Task: estimate the DFT (r2SCAN) result for WNF (space group Pnma) (remark: the magnetic order is undecided).
Answer: magnetic moment 0.16 μB/atom

Q: What does DFT (r2SCAN) give for magnesium polonide (MgPo) (space group P6_3mc)?
A: The formation energy is -0.78 eV/atom.

Q: What does DFT (r2SCAN) give for ZrMnSn (space group P4/nmm)?
A: The formation energy is -0.40 eV/atom.

Q: What does DFT (r2SCAN) give for Mn4FeCo7Zn8 (space group P1)?
A: The bulk modulus is 131 GPa.

Task: estimate the DFT (r2SCAN) result for Fe3Pd3Pt2 (space group C222).
Answer: volume 14.2 Å³/atom

Task: estimate the DFT (r2SCAN) result for NiTi6N7 (space group P2_1/m) (remark: the magnetic order is undecided).
Answer: magnetic moment 0.06 μB/atom

Task: estimate the DFT (r2SCAN) result for a MgGaCl3(01-12) slab (space group R-3c).
Answer: surface energy 0.18 J/m2

Task: estimate the DFT (r2SCAN) result for Gd2UO6 (space group P-3m1).
Answer: volume 13.2 Å³/atom

Task: estimate the r2SCAN+U result for In3MoO6 (space group Ia-3).
Answer: magnetic moment 0.00 μB/atom

Task: estimate the DFT (r2SCAN) result for Hf2TiN4 (space group P6_3/mmc).
Answer: computed least direct gap 1.63 eV

Q: What does r2SCAN+rVV10 give for BiMoS3 (space group P-3)?
A: The volume is 22.5 Å³/atom.

Q: What does DFT (r2SCAN) give for Nb2Si (space group I4/mcm)?
A: The density is 7.27 g/cm³, the cohesive energy is 6.47 eV/atom and the states at Fermi level is 0.596 per eV per atom.

Q: What does r2SCAN+rVV10 give for Ca38Mn7Bi15N15 (space group C2/m)?
A: The magnetic moment is 0.00 μB/atom.

Q: What does DFT (r2SCAN) give for MnCoNi2Al2 (space group P4/mmm)?
A: The magnetic moment is 0.94 μB/atom.

Task: estimate the DFT (r2SCAN) result for tetragonal yttrium orthoniobate (space group I4_1/a).
Answer: magnetic moment 0.00 μB/atom

Q: What does DFT (r2SCAN) give for Nd2Tb4O8(O2) (space group C2/m)?
A: The density is 7.93 g/cm³ and the energy above competing phases is 49 meV/atom.

Task: estimate the DFT (r2SCAN) result for Be3In2O4 (space group Pca2_1).
Answer: formation energy -2.27 eV/atom

Task: estimate the r2SCAN+rVV10 result for Y8CoRhPd6Sb8 (space group F-43m).
Answer: bulk modulus 96 GPa

Q: What does G₀W₀@r2SCAN (with r2SCAN's spin-orbit coupling added) give for chalcopyrite magnesium silicon arsenide?
A: The computed least direct gap by G0W0 with spin-orbit coupling is 2.05 eV and the computed excess of the least direct gap over the band gap by G0W0 with spin-orbit coupling is 0.00 eV.

Task: estimate the DFT (r2SCAN) result for CuGa3O6 (space group P21/m).
Answer: density 5.85 g/cm³, energy above competing phases 57 meV/atom, cohesive energy 4.61 eV/atom and states at Fermi level 0.10 per eV per atom

Task: estimate the hybrid DFT (HSE06) result for CsCoFeO4 (space group Cm).
Answer: computed least direct gap 2.90 eV, density 3.72 g/cm³ and energy above competing phases 53 meV/atom

Q: What does DFT (r2SCAN) give for Ba2SrGe2 (space group P21/c)?
A: The density is 4.72 g/cm³, the energy above competing phases is 41 meV/atom, the cohesive energy is 3.37 eV/atom and the states at Fermi level is 0.43 per eV per atom.

Q: What does DFT (r2SCAN) give for CaNi3Se4 (space group Cmcm)?
A: The density is 5.97 g/cm³, the energy above competing phases is 59 meV/atom and the cohesive energy is 4.05 eV/atom.

Q: What does r2SCAN+rVV10 give for Sc2Au3P4 (space group P1)?
A: The volume is 19.2 Å³/atom.

Task: estimate the DFT (r2SCAN) result for CaRuSb2Te6 (space group Pm).
Answer: volume 31.0 Å³/atom

Task: estimate the diffusion Monte Carlo on cohesion (with LDA's fixed nodes) result for ScBe3AlC3 (space group R3m).
Answer: cohesive energy by diffusion Monte Carlo 5.40 eV per atom

Q: What does r2SCAN+rVV10 give for Sn2OBr2·H2O (space group P4_2)?
A: The formation energy is -1.01 eV/atom.

Q: What does r2SCAN+U give for Fe2F5 (space group C2/c)?
A: The magnetic moment is 0.00 μB/atom.

Q: What does DFT (r2SCAN) give for a Ba3Pb4Ge2(0001) slab (space group P-3m1)?
A: The work function is 1.69 eV.

Experimentally, TlInTe2 (I4/mcm) has a band gap of 0.86 eV (indirect).
Task: estimate the hybrid DFT (HSE06) result for tetragonal thallium indium telluride (space group I4/mcm).
Answer: computed band gap 0.94 eV

Task: estimate the r2SCAN+DMFT at 600 K with a fixed double counting, paramagnetic result for Ti3Mo2Mn4Al3C6 (space group Cmcm) (double counting: fixed, bands: r2scan, kelvin: 600).
Answer: paramagnet's gap by DMFT 0.0 eV, paramagnet's largest lasting local moment along one axis by DMFT 0.59 μB and largest instantaneous local moment along one axis by DMFT 2.03 μB

Q: What does r2SCAN+rVV10 give for Na3V2Mn2H12 (space group P-4)?
A: The volume is 10.3 Å³/atom.